Simulation summary

LDA run on TiTaNbAl9 in No. 42 finished: DOS near EF (about ±0.4 eV) = 0.273 states/eV per atom
LDA (VWN) run on WVN2 in No. 174 finished: DOS near EF (about ±0.4 eV) = 0.471 states/eV per atom
r²SCAN run on La2W4SiGe3C2 in No. 107, +1.6% uniaxial deformation along [110] finished: DOS near EF (about ±0.4 eV) = 0.403 states/eV per atom, energy relative to the unstrained structure = 4.932 meV atom⁻¹, uniaxial normal stress (compression negative) = 5.793 GPa
optB88-vdW run on BaSr2Ca3Mg6 in No. 12 finished: DOS near EF (about ±0.4 eV) = 0.868 states/eV per atom
rVV10 run on ordered Hf0.5Ti0.5Te3 in No. 6 finished: DOS near EF (about ±0.4 eV) = 0.366 states/eV per atom, Voigt–Reuss–Hill shear modulus = 15.27 GPa, VRH Young's modulus = 40.00 GPa, largest normal-mode wavenumber at the simulation cell's Brillouin-zone center = 234.3 cm-1, enthalpy of mixing ΔH_mix from the P21/m end members HfTe3 and TiTe3 = 4.351 meV atom⁻¹, Poisson's ratio (Hill) = 0.309
optB86b-vdW run on FeCoNiZnN in No. 47 finished: DOS near EF (about ±0.4 eV) = 0.986 states/eV per atom, spin polarisation near the Fermi level = -40.29 %, maximum atom-resolved spin moment = 1.996 Bohr magnetons
r²SCAN+D3(BJ)-ATM run on BaTaO3 in No. 123 finished: DOS near EF (about ±0.4 eV) = 0.235 states/eV per atom
r²SCAN run on HfZr3Ta2Nb2Ge4 in No. 5 finished: DOS near EF (about ±0.4 eV) = 0.475 states/eV per atom, largest normal-mode wavenumber at the simulation cell's Brillouin-zone center = 274.0 cm-1, enthalpy of mixing ΔH_mix from the Immm end members Zr2TaNbGe2 and Hf2TaNbGe2 = 0.691 meV atom⁻¹